Compound & Space group & System & Theory & Remark & Result \\
\hline
molybdenum & Im-3m, no. 229 & uniaxial strain εzz, z ⊥ (111), εxx = εyy = εxy = 0 & PBEsol & not checked against measurements; in r2SCAN an instability sets in before the peak & ideal strength under uniaxial strain (first maximum of the true stress) 46.3 GPa; engineering tensile strain at peak stress 30 % \\
indium(III) phosphide & F-43m, no. 216 & uniaxial strain εzz, z ⊥ (111), εxx = εyy = εxy = 0 & PBEsol & not checked against measurements & ideal strength under uniaxial strain (first maximum of the true stress) 11.9 GPa; engineering tensile strain at peak stress 16.1 % \\
gallia & C2/m, no. 12 & β-gallia structure, lattice parameters b < c < a, monoclinic angle 104°, uniaxially strained normal to the (100) plane, laterally clamped & r2SCAN & not checked against measurements; in r2SCAN an instability sets in before the peak & ideal strength under uniaxial strain (first maximum of the true stress) 14.5 GPa; engineering tensile strain at peak stress 9.0 %; ideal strength normalized by the longitudinal modulus 0.060 \\
GaAs & F-43m & in uniaxial strain normal to (111), lateral lattice held & HSE06 on r²SCAN geometries & not checked against measurements; in r2SCAN an instability sets in before the peak & ideal strength under uniaxial strain (estimated at the r2SCAN peak strain) 12.7 GPa \\
silicon dioxide & P3_121, no. 152 & α-quartz structure, uniaxial strain perpendicular to the (0001) plane, in-plane lattice parameters fixed & r2SCAN & not checked against measurements; another distortion may set in much earlier; the crystal gives way abruptly & ideal strength under uniaxial strain (first maximum of the true stress) 62.6 GPa; engineering tensile strain at peak stress 42.8 % \\
aluminum & Fm-3m, no. 225 & uniaxial strain εzz, z ⊥ (110), εxx = εyy = εxy = 0 & RPBE & not checked against measurements; the functionals may not fail in the same way; in r2SCAN an instability sets in before the peak & ideal strength under uniaxial strain (first maximum of the true stress) 10.4 GPa; engineering tensile strain at peak stress 54 % \\
WSi2 & I4/mmm & C11b structure, in uniaxial strain normal to (110), lateral lattice held & RPBE & not checked against measurements; in r2SCAN an instability sets in before the peak & ideal strength under uniaxial strain (first maximum of the true stress) 38.8 GPa; engineering tensile strain at peak stress 21 % \\
tungsten & Im-3m, no. 229 & uniaxial strain εzz, z ⊥ (111), εxx = εyy = εxy = 0 & RPBE & not checked against measurements & ideal strength under uniaxial strain (first maximum of the true stress) 48.2 GPa; engineering tensile strain at peak stress 30 % \\